Computed values

At the r2SCAN+rVV10 level, orthorhombic C$_2$H$_6$ClN$_5$ (P2$_1$2$_1$2$_1$) shows a shortest H–N distance of 1.03 Å, a shortest C–H distance of 1.08 Å, a shortest C–N distance of 1.31 Å and a shortest H–Cl distance of 2.26 Å. At the r2SCAN level, monoclinic Zn$_3$Au$_8$Ba$_3$ (C2/m) shows a Ba 5p orbital occupancy per atom of 6.0, an occupied Ba 5p band center relative to the Fermi level of -13.72 eV, an Au 5d orbital occupancy per atom of 9.8, an occupied Au 5d band center relative to the Fermi level of -4.53 eV, a Zn 3d orbital occupancy per atom of 10 and an occupied Zn 3d band center relative to the Fermi level of -7.50 eV. According to r2SCAN, trigonal Ga$_2$Ti$_7$ (P-3m1) has a logarithmic volume derivative of the magnetic moment of 7.16 and a hydrostatic bulk modulus of 110 GPa. At the r2SCAN level, tetragonal AuSc$_2$YO (P4/mmm) shows a real part of the dielectric function at 633 nm of 3.0 and an imaginary part of the relative permittivity at 633 nm of 18.